Computed values

When an N atom (in C2H6N; bonded to 2 C, and to 2 Zr of the surface) of the adsorbed product of the step SiMe3(NMe2) → SiMe3* + NMe2* on bare monoclinic ZrO2(-111) (coverage 0.75 per nm²) is calculated with HSE06 ΔSCF on r2SCAN+rVV10 geometries (remark: its lab check passed, but had no case like this; the product may have lower forms), the core-level N 1s binding energy (from the vacuum level of the adsorbate-free surface, calibrated to one measured line) is 402.76 eV. When interstitial H in amorphous In-Ga-Zn oxide (In:Ga:Zn = 1:1:2) (162-atom sample no. 6) is calculated with HSE06 (relaxed in HSE06) + transition-state theory with r2SCAN prefactors (remark: a learned potential made the glass; the activation energy is too high, to judge by measurements), the log10 of the defect's diffusivity in cm²/s (charge +1, at 100 °C) is -17.9, the log10 of the defect's diffusivity in cm²/s (charge +1, at 200 °C) is -14.3, the log10 of the defect's diffusivity in cm²/s (charge +1, at 300 °C) is -11.9 and the log10 of the defect's diffusivity in cm²/s (charge +1, at 400 °C) is -10.3. When the reaction SiH3OC(CH3)(CHC(CH3)(O))* → acac* + SiH3* on Ru(0001) (acac: acetylacetonate) is calculated with optB88-vdW//rev-vdW-DF2 (remark: the same calculation in rev-vdW-DF2 missed its lab check; it probably has a faster way to split; only an estimate, as no saddle converged; a reactant or product has no intact minimum), the energy of the transition state relative to the gas-phase reactant is -2.95 eV. We ran B2GP-PLYP-D3(BJ)//ωB97X-D3(BJ) on the gas-phase dissociative electron attachment e⁻ + Sn(CH2tBu)Cl3 → Sn(CH2tBu)Cl2 + Cl⁻ (remark: not checked against measurements) and found that its thermochemical threshold energy at 0 K is 0.19 eV. When the reaction SiHCl* → SiCl* + H* on Ru/Si-terminated CsCl-type RuSi(110) is calculated with r2SCAN+rVV10//rev-vdW-DF2 (remark: the same calculation in rev-vdW-DF2 missed its lab check), the activation barrier from the adsorbed reactant is 0.33 eV. When a carbon–hydrogen defect pair (C_Al–H_i) in alpha-Al2O3 (R-3c) (charge +2, atom: C with 3 O at 1.29 Å, part of the defect) is calculated with DFT-r2SCAN, the Bader charge of C (ground state) is 2.32 e. We ran r2SCAN+rVV10 on rev-vdW-DF2 geometries on an ordered monolayer of the carboxylic acid C9H18O2 (R-COOH → RCOO* + H*, R = octyl, H* on a surface anion) on clean monoclinic HfO2(001) (packing density 3.79 molecules/nm², 1 per supercell) (remark: not checked against measurements; includes a rearrangement of the surface) and found that its reaction energy per molecule (from the uncoated surface and the gas, negative if favourable) is -3.28 eV. We ran HSE06 (partly with r2SCAN force constants) + T-matrix and Boltzmann transport on B on Al's site in AlSb (F-43m) (neutral, 1e20 defects/cm³) (remark: the same calculation in r2SCAN missed its lab check) and found that its reduction of the lattice thermal conductivity at 300 K is 46 % and its added thermal resistivity at 300 K is 13 m K/kW.